Simulation summary

Formula & Symmetry & Case & Theory & HSE06 E_vac − E_VBM at the most stable surface [eV] & Electron affinity (EA) from the HSE06 hybrid functional [eV] \\
\hline
La2SiF2 & P-3m1 & (0001) surface plane & HSE06, as a correction to r2SCAN+rVV10 & 2.52 & 2.03 \\